First-principles data

bare amorphous InGaZnO4, reaction Ta(NMe2)5 → Ta(NMe2)4* + NMe2* (dissociative adsorption), 1.16 nm² cell
functional: r2SCAN+rVV10
remark: this method missed its lab check on barriers; one patch of a glass that a learned potential made; other bonds change too
transition-state energy relative to the adsorbed state: 0.59 eV
transition-state energy relative to the separated reactants: -2.35 eV
reverse reaction barrier: 1.45 eV
overall activation energy, largest rise from any state to a later one: 0.59 eV